Calculated properties

According to HSE06 (relaxed in HSE06), an interstitial O2 molecule in amorphous InGaZnO4 of low density (4.75 g/cm³) (at a site beside a void where it rests at charge 0 as a triplet O2 molecule, with O bonded to no metal, and O bonded to no metal) (remark: a learned potential made the glass; not checked against measurements, and a related check on crystals missed; one site in one model) has a (0/-2) charge transition level below the CBM of 0.55 eV, a (0/-1) charge transition level below the CBM of 0.92 eV and a (-1/-2) charge transition level below the CBM of 0.19 eV.